{"compound": "beta-Si3N4", "space_group": "P63/m", "system": "B on Si's site next to C on N's site, in its lowest form at each charge", "method": "r2SCAN", "remark": "not checked against measurements", "(1+/0) charge transition level above the VBM [eV]": 0.59, "pressure coefficient of the energy separation from the VBM up to the (+1/0) level [meV/GPa]": -18, "shift per unit pressure of the (+1/0) trap depth measured from the conduction band edge, EC − ET [meV/GPa]": 33}
{"compound": "monoclinic HfO₂", "space_group": "P2₁/c", "system": "Br dopant on an O site, 3-coordinate O site, mean O–Hf bond length 2.08 Å, spin-only moments 0 μB (charge +5) and 1 μB (charge +4)", "method": "HISS", "remark": "it has rearranged away from the named sites; one charge is never the lowest (negative U); an unsure charge correction; the host itself traps this carrier about as well; this method missed its lab check", "(5+/4+) charge transition level above the VBM [eV]": 0.78, "(5+/4+) charge transition level below the CBM [eV]": 5.80}
{"compound": "3C-SiC", "space_group": "F4̄3m", "system": "H interstitial defect complexed with a B dopant on a C site, lowest-energy structure taken separately for each charge", "method": "r2SCAN", "remark": "one charge would lose its carrier to a band; not checked against measurements", "(1+/0) charge transition level above the VBM [eV]": -0.14, "pressure coefficient of the energy separation from the VBM up to the (+1/0) level [meV/GPa]": 1, "shift per unit pressure of the (+1/0) trap depth measured from the conduction band edge, EC − ET [meV/GPa]": -3}
{"compound": "zinc-blende SiGe", "system": "Se dopant on a Si site, ordered phase of the alloy, minimum-energy defect configuration at each q", "method": "r2SCAN", "remark": "not checked against measurements", "(1+/0) charge transition level above the VBM [eV]": 0.48, "pressure coefficient of the energy separation from the VBM up to the (+1/0) level [meV/GPa]": -2, "shift per unit pressure of the (+1/0) trap depth measured from the conduction band edge, EC − ET [meV/GPa]": -15}